Calculated properties

- Th7Rh3 [P63mc]: DFT-r2SCAN magnetization M 0.0 μB per atom
- Ba2O5Sc2 [Ima2, no. 46], temperature: 300: Boltzmann equation in r2SCAN average lattice thermal conductivity at room temperature (r2SCAN) 3.18 W/(m·K), lattice thermal conductivity along the least conductive direction at room temperature (BTE, r2SCAN) 2.60 W/(m·K), lattice thermal conductivity anisotropy ratio κ_max/κ_min at room temperature (BTE, r2SCAN) 1.47, average phonon broadening relative to mode frequency at room temperature from the BTE with the r2SCAN functional 3.43 %, proportion of κ_L due to wave-like phonon tunnelling at room temperature (Boltzmann equation, r2SCAN) 14.62 %
- Mg3ZnTe4 [I-42m], temperature: 900, bands: hse06, carriers: holes, doping: 19: strained cells' levels (r2SCAN, without spin-orbit coupling) valence-band deformation potential 1.3 eV
- NaSbTe2 [R-3m, no. 166]: r2SCAN+rVV10, quasi-harmonic to first order isochoric temperature derivative of pressure at room temperature from r2SCAN 2.22 MPa/K, Grüneisen parameter γ at room temperature (r2SCAN+vdW) 1.71, direction-averaged linear expansion coefficient α_L(300 K) computed with the r2SCAN functional 23.1 ×10⁻⁶ K⁻¹
- AlFe3Tb2 [P2_1, no. 4]: DFT-r2SCAN B_0 78 GPa
- AgAs2LaZn(112) [P2/m, no. 10]: r2SCAN+rVV10 surface energy 0.8 J/m²
- AsGaSi [Imm2, no. 44]: r2SCAN+rVV10 mass density 4.41 g/cm3, energy relative to competing phases 58 meV atom⁻¹, cohesive energy E_c 3.87 eV atom⁻¹
- hexagonal perovskite Ba3Ir2MgO9: DFT-r2SCAN atomic volume 14 Å³/atom
- CHf2N4 [P-3m1, no. 164]: G0W0 from r2SCAN (with r2SCAN's spin-orbit coupling added) calculated E_g^dir (G0W0+SOC) 4.02 eV, calculated energy of the minimum direct gap above E_g in G₀W₀ with SO coupling 0.29 eV
- AgGaSe3Zn [C222_1, no. 20]: DFT-r2SCAN atomic volume 24 Å³/atom
- zinc-blende CdSe [F-43m]: DD-RSH-CAM with spin-orbit coupling offset of the lowest direct gap above the band gap calculated with DD-RSH-CAM 0.00 eV
- CdMg2S3 [Fdd2, no. 43]: DFT-r2SCAN clamped-ion dielectric permittivity ε(∞) 4.25, lowest optical phonon frequency at Γ 43 cm⁻¹, maximum zone-center phonon frequency with LO-TO splitting 407 cm⁻¹, average polar-mode frequency ⟨ω⟩ 255 cm⁻¹
- ordered Mg0.4Cd0.2Zn0.4Se [Imm2, no. 44]: DD-RSH-CAM with spin-orbit coupling calculated band gap 3.1 eV
- Ga3SiCN3 [P3m1], temperature: 300, mass of: Si, mass: 69.7: Boltzmann equation in r2SCAN, with Si's mass set to 69.7 coherence fraction κ_C/(κ_P + κ_C) at room temperature from r2SCAN BTE calculations with one element's mass modified 0.00 %, r2SCAN BTE 4ph share of heat-carrying phonon scattering at room temperature with mass substitution on one element 4.0 %, phonon mean free path at 50% cumulative lattice thermal conductivity at room temperature (BTE, r2SCAN, one element's mass changed) 414.2 nm, BTE-calculated LTC along the a axis at room temperature using r2SCAN with one element assigned a different mass 202.06 W/(m·K), phonon thermal conductivity along the b axis at room temperature from r²SCAN Boltzmann transport calculations with the mass of one atomic species modified 202.06 W/(m·K), r²SCAN Boltzmann transport lattice thermal conductivity κ_lat along c at room temperature with an artificial mass for one element 152.09 W/(m·K)
- Ba2SiTe4(010) [P2_1/m, no. 11]: r2SCAN+rVV10 surface energy 0.4 J/m²
- SrW2O6 [Pnma]: DFT-HSE06 atomic volume 13 Å³/atom